Simulation summary

We ran PBEsol on orthorhombic NiPdPtFe5 in Amm2 ((001) biaxial strain, ε = +0.5%) and found that its unit cell dimension a is 3.681 Å, its b-axis length is 7.433 Å, its c-axis length is 7.167 Å, its density is 10.83 g/cm^3, its mean nearest-neighbour (NN) spacing is 2.559 Å and its minimum distance from Pt to its nearest neighbors is 2.553 Å.

We ran LAK on TiNbMo6 in P4/mmm and found that its electronic DOS in a window of about ±0.2 eV centered on the Fermi energy is 0.567 states/eV per atom.

We ran MS1 on NbCo2Fe in P4/mmm (remark: not the ground state) and found that its electronic DOS in a window of about ±0.2 eV centered on the Fermi energy is 0.627 states/eV per atom, its Fermi-surface average of vF is 3.914 10⁵ m/s, its spin polarization near the Fermi level is -26.50 % and its highest spin magnetic moment among all atomic sites is 2.822 μB.

When tetragonal CuTa2Ti in P4mm is calculated with PBEsol+SOC, the electronic DOS in a window of about ±0.2 eV centered on the Fermi energy is 1.003 states/eV per atom and the Fermi-surface average of vF is 3.289 10⁵ m/s.

When tetragonal AgCoTi4 in P4/mmm is calculated with PBEsol, the E_f is -0.20 eV per atom.

We ran HSE06 on orthorhombic CdAgCuSiSe2Te2 in Aem2 and found that its volume per atom is 27.0 Å^3/atom.

When monoclinic MoZn2O4 in C2/c is calculated with PBEsol (remark: doubtful), the electron band mass is 0.44 m0.

When monoclinic Zn2Cd2MgO5 in Cc is calculated with r2SCAN, the electron band mass is 0.18 m0.

When tetragonal Ag6AuZnSc4 in I4mm is calculated with r2SCAN, the calculated bandgap is 0.00 eV.

We ran SevenNet-l3i5 (machine-learned potential) on trigonal PdCo2Nb3Si3 in P3m1 and found that its bulk elastic modulus is 155 GPa.

We ran PET-OMat-S (machine-learned potential) on orthorhombic Zr2BC in Cmcm and found that its E_f is -0.83 eV per atom.

We ran AM05 on tetragonal NiPdPt2Co2 in P4mm ((001) biaxial strain, ε = +1.5%) and found that its electronic DOS in a window of about ±0.2 eV centered on the Fermi energy is 1.138 states/eV per atom, its spin polarization near the Fermi level is -65.82 % and its highest spin magnetic moment among all atomic sites is 2.023 μB.

When ZrB12 (Fm-3m) is measured, a = 7.408 Å (cubic) and the density is 3.7 g/cm³ (UB12 type, theoretical, from lattice). We ran r2SCAN on cubic ZrB12 (zirconium dodecaboride) in Fm-3m and found that its unit cell dimension a is 7.392 Å, its density is 3.634 g/cm^3, its mean nearest-neighbour (NN) spacing is 1.762 Å, its minimum distance from Zr to its nearest neighbors is 2.745 Å and its longest Zr bond length in the first coordination shell is 2.745 Å.

When orthorhombic PbAu2Ag in Cmc21 ((100) biaxial strain, ε = -1.5%) is calculated with PBEsol, the volume per atom is 20.1 Å^3/atom.

When orthorhombic Ga6Ni5Mn in Immm ((001) biaxial strain, ε = -2%) is calculated with HSE06 (remark: not the ground state; doubtful: it relaxed to a cell whose proportions differ from the given one's by over 8%), the calculated bandgap is 0.00 eV.

When Ba2AgAl in R3m is calculated with PET-OMat-S (machine-learned potential), the bulk elastic modulus is 23 GPa.

We ran r2SCAN on monoclinic ZnMgSr4Sb4 in Cm ((001) biaxial strain, ε = -0.75%) and found that its calculated minimum direct energy gap is 1.114 eV.

When trigonal YAgMo2O8 (silver yttrium molybdate) in P-3m1 is calculated with PBEsol, the static dielectric constant ε0 is 9.8.

When tetragonal NiCoFeMn in I-4m2 is calculated with PBEsol, the volume per atom is 10.3 Å^3/atom.

We ran r2SCAN on monoclinic La8P4Se2S in C2/m (under uniaxial strain of -0.8% in the [010] direction) and found that its electronic DOS in a window of about ±0.4 eV centered on the Fermi energy is 0.545 states/eV per atom, its E_strain is 0.872 meV atom⁻¹ and its uniaxial stress σ (positive in tension) is -1.212 GPa.

We ran rVV10 on CSe2 in P42/mnm and found that its lowest zone-centre optic mode frequency (negative when imaginary) is 28.15 cm⁻¹.

We ran HSE06+D3 on orthorhombic HCl (hydrogen chloride) in Pnma (at p = 3 GPa) and found that its calculated minimum direct energy gap is 7.405 eV and its harmonic average of the effective mass of holes over crystal directions is 1.193 m0.

When rhombohedral Al3In2AsP4 in R3m ((0001) biaxial strain, ε = +1.6%) is calculated with r2SCAN, the volume per atom is 23.5 Å^3/atom.

As measured, Bi2Te3 (R-3m) has a band gap of 0.15 eV (0 K). When monoclinic Bi2Te3 (bismuth(III) telluride) in C2 is calculated with GW (G0W0@r2SCAN), the calculated bandgap is 0.85 eV.

We ran MACE-MPA-0 (machine-learned potential) on monoclinic AlCoPt in C2/m and found that its volume per atom is 13.4 Å^3/atom.

When monoclinic Sb2SSe2 in Cc is calculated with r2SCAN (remark: doubtful: it relaxed to a cell whose proportions differ from the given one's by over 8%), the volume per atom is 34.1 Å^3/atom.

In the lab, Pb3As2O8 (P21/c) shows a formation enthalpy of -1780.2 kJ/mol (298 K). When monoclinic Pb3As2O8 in C2/m is calculated with HSE06 (remark: doubtful: it includes the strain energy of another functional's geometry), the E_f is -1.32 eV per atom.

When cubic PtBr2 (platinum dibromide) in Pa-3 is calculated with r2SCAN, the volume per atom is 22.6 Å^3/atom.

We ran r2SCAN on cubic MoRb4S4 in P-43m and found that its highest spin magnetic moment among all atomic sites is 1.475 μB.

When Pb2Sn2SeS3 in Cmmm (+1% uniaxial strain along [001]) is calculated with MACE-MPA-0 (machine-learned potential), the volume per atom is 27.0 Å^3/atom.

We ran r2SCAN+rVV10 on cubic RhYbLiSb in F-43m (remark: 4f moments left out) and found that its magnetic moment per atom is 0.00 μB/atom.

We ran rev-vdW-DF2 on rhombohedral In2Hf2C in R-3m and found that its electronic DOS in a window of about ±0.2 eV centered on the Fermi energy is 0.372 states/eV per atom.